r²SCAN gives orthorhombic SrCeO3 a ⟨γ⟩_Wulff of 0.94 J/m2, a Wulff area fraction of the main facet family of 51 %, a flatness of the Wulff polyhedron of 1.04, an elongation of the Wulff shape of 1.003, a degree of sphericity of the equilibrium crystal habit of 0.94 and an energy of formation of a 5 nm nanocrystal of -3.309 eV per atom.
r²SCAN gives Zr4PdGa [I422] a ⟨γ⟩_Wulff of 1.74 J/m2, a flatness of the Wulff polyhedron of 1.01, an elongation of the Wulff shape of 1, a degree of sphericity of the equilibrium crystal habit of 0.97 and an energy of formation of a 5 nm nanocrystal of -0.216 eV per atom.
r²SCAN predicts that BaOsGa3 [Pm-3m, cubic] has a ⟨γ⟩_Wulff of 1.00 J/m2, a Wulff area fraction of the main facet family of 52 %, a flatness of the Wulff polyhedron of 1, an elongation of the Wulff shape of 1, a degree of sphericity of the equilibrium crystal habit of 0.93 and an energy of formation of a 5 nm nanocrystal of -0.285 eV per atom.
r²SCAN predicts that TiTa2C3 [P-3m1, trigonal] has a ⟨γ⟩_Wulff of 1.76 J/m2, a Wulff area fraction of the main facet family of 100 %, a flatness of the Wulff polyhedron of 1, an elongation of the Wulff shape of 1, a degree of sphericity of the equilibrium crystal habit of 0.81 and an energy of formation of a 5 nm nanocrystal of -0.645 eV per atom.
r²SCAN gives Mn5Ge [Amm2, orthorhombic] a ⟨γ⟩_Wulff of 1.32 J/m2, a Wulff area fraction of the main facet family of 38 %, a flatness of the Wulff polyhedron of 1.03, an elongation of the Wulff shape of 1.01, a degree of sphericity of the equilibrium crystal habit of 0.93 and an energy of formation of a 5 nm nanocrystal of 0.101 eV per atom.
r²SCAN predicts that La2Ni2Si2C [C2/m, monoclinic] has a ⟨γ⟩_Wulff of 1.11 J/m2, a Wulff area fraction of the main facet family of 28 %, a flatness of the Wulff polyhedron of 1.42, an elongation of the Wulff shape of 1.05, a degree of sphericity of the equilibrium crystal habit of 0.91 and an energy of formation of a 5 nm nanocrystal of -0.416 eV per atom.
PBEsol predicts that Ruddlesden-Popper Sr3Mo2O7 (face: (0 0 1)) has a ⟨γ⟩_Wulff of 1.03 J/m2, a Wulff area fraction of the main facet family of 39 %, a flatness of the Wulff polyhedron of 1.31, an elongation of the Wulff shape of 1, a degree of sphericity of the equilibrium crystal habit of 0.88 and an energy of formation of a 5 nm nanocrystal of -2.437 eV per atom.
r²SCAN predicts that bcc Fe [Im-3m] has a ⟨γ⟩_Wulff of 2.529 J/m2, a flatness of the Wulff polyhedron of 1, an elongation of the Wulff shape of 1, a degree of sphericity of the equilibrium crystal habit of 0.98 and an energy of formation of a 5 nm nanocrystal of 0.227 eV per atom. Experiment gives it a mean surface energy of 2.1 J/m² (generally measured just below the melting point).
PBEsol gives FeSn2 [I4/mcm, tetragonal] a ⟨γ⟩_Wulff of 1.00 J/m2, a flatness of the Wulff polyhedron of 1.133, an elongation of the Wulff shape of 1, a degree of sphericity of the equilibrium crystal habit of 0.94 and an energy of formation of a 5 nm nanocrystal of 0.101 eV per atom.
r2SCAN+rVV10 gives CaSi2O5 [P-1] (face: (2 1 1)) a ⟨γ⟩_Wulff of 1.25 J/m2, a Wulff area fraction of the main facet family of 31 %, a flatness of the Wulff polyhedron of 1.386, an elongation of the Wulff shape of 1.1, a degree of sphericity of the equilibrium crystal habit of 0.88 and an energy of formation of a 5 nm nanocrystal of -3.074 eV per atom.
r2SCAN+rVV10 gives Pt2SnSe3 [P-3m1, trigonal] a ⟨γ⟩_Wulff of 0.681 J/m2, a Wulff area fraction of the main facet family of 20 %, a flatness of the Wulff polyhedron of 1.96, an elongation of the Wulff shape of 1, a degree of sphericity of the equilibrium crystal habit of 0.89 and an energy of formation of a 5 nm nanocrystal of -0.309 eV per atom.
r²SCAN gives FeNi4 [Cmmm, orthorhombic] a ⟨γ⟩_Wulff of 2.365 J/m2, a flatness of the Wulff polyhedron of 1.02, an elongation of the Wulff shape of 1, a degree of sphericity of the equilibrium crystal habit of 0.93 and an energy of formation of a 5 nm nanocrystal of 0.102 eV per atom.
r2SCAN+rVV10 predicts that Y4ZnTe3 [R-3m, rhombohedral] has a ⟨γ⟩_Wulff of 0.78 J/m2, a flatness of the Wulff polyhedron of 1, an elongation of the Wulff shape of 1.03 and an energy of formation of a 5 nm nanocrystal of -1.044 eV per atom.
r²SCAN predicts that NiB [Cmcm, orthorhombic] has a ⟨γ⟩_Wulff of 1.81 J/m2, a Wulff area fraction of the main facet family of 57 %, a flatness of the Wulff polyhedron of 1.08, an elongation of the Wulff shape of 1.12, a degree of sphericity of the equilibrium crystal habit of 0.92 and an energy of formation of a 5 nm nanocrystal of -0.128 eV per atom.
r2SCAN+rVV10 predicts that CaZrV2O8 [C2/c] has a ⟨γ⟩_Wulff of 0.89 J/m2, a Wulff area fraction of the main facet family of 24 %, a flatness of the Wulff polyhedron of 1, an elongation of the Wulff shape of 1.49, a degree of sphericity of the equilibrium crystal habit of 0.897 and an energy of formation of a 5 nm nanocrystal of -3.024 eV per atom.
r²SCAN predicts that Co4Ga3Ge [Im-3m] has a ⟨γ⟩_Wulff of 1.353 J/m2, a flatness of the Wulff polyhedron of 1, an elongation of the Wulff shape of 1 and an energy of formation of a 5 nm nanocrystal of 0.008 eV per atom.
r²SCAN gives RbC4O3N2H4Cl [P21/c, monoclinic] (face: (1 1 1)) a ⟨γ⟩_Wulff of 0.15 J/m2, a Wulff area fraction of the main facet family of 26 %, a flatness of the Wulff polyhedron of 1.81, an elongation of the Wulff shape of 1.07, a degree of sphericity of the equilibrium crystal habit of 0.86 and an energy of formation of a 5 nm nanocrystal of -0.782 eV per atom.
r2SCAN+rVV10 predicts that ordered Mg0.5Hg0.25Cd0.25Se [Pmn21, orthorhombic] has a ⟨γ⟩_Wulff of 0.49 J/m2, a Wulff area fraction of the main facet family of 26 %, a flatness of the Wulff polyhedron of 1.19 and an energy of formation of a 5 nm nanocrystal of -0.846 eV per atom.
r²SCAN predicts that Ta7Mo [Im-3m, cubic] has a ⟨γ⟩_Wulff of 2.74 J/m2, a Wulff area fraction of the main facet family of 51.1 %, a flatness of the Wulff polyhedron of 1, an elongation of the Wulff shape of 1, a degree of sphericity of the equilibrium crystal habit of 0.97 and an energy of formation of a 5 nm nanocrystal of 0.345 eV per atom.
r²SCAN predicts that LiLa2S3 [C2/m] has a ⟨γ⟩_Wulff of 0.50 J/m2, a flatness of the Wulff polyhedron of 1.064, an elongation of the Wulff shape of 1, a degree of sphericity of the equilibrium crystal habit of 0.82 and an energy of formation of a 5 nm nanocrystal of -2.068 eV per atom.
r2SCAN+rVV10 predicts that CuHgInTe3 [C222, orthorhombic] has a ⟨γ⟩_Wulff of 0.374 J/m2, a Wulff area fraction of the main facet family of 35 %, a flatness of the Wulff polyhedron of 1.02, an elongation of the Wulff shape of 1.36, a degree of sphericity of the equilibrium crystal habit of 0.88 and an energy of formation of a 5 nm nanocrystal of -0.173 eV per atom.
r²SCAN predicts that Ba3TeO6 [R-3, rhombohedral] has a ⟨γ⟩_Wulff of 0.89 J/m2, a Wulff area fraction of the main facet family of 34 %, a flatness of the Wulff polyhedron of 1, an elongation of the Wulff shape of 1.09, a degree of sphericity of the equilibrium crystal habit of 0.95 and an energy of formation of a 5 nm nanocrystal of -2.361 eV per atom.
r²SCAN predicts that La3Co2Ga3 [Cmcm, orthorhombic] has a ⟨γ⟩_Wulff of 0.88 J/m2, a Wulff area fraction of the main facet family of 27 %, a flatness of the Wulff polyhedron of 1.056, an elongation of the Wulff shape of 1.24, a degree of sphericity of the equilibrium crystal habit of 0.92 and an energy of formation of a 5 nm nanocrystal of -0.257 eV per atom.
PBEsol gives Mg3PdCu [Cmcm, orthorhombic] a ⟨γ⟩_Wulff of 0.994 J/m2, a Wulff area fraction of the main facet family of 36 %, a flatness of the Wulff polyhedron of 1.46, an elongation of the Wulff shape of 1, a degree of sphericity of the equilibrium crystal habit of 0.91 and an energy of formation of a 5 nm nanocrystal of -0.179 eV per atom.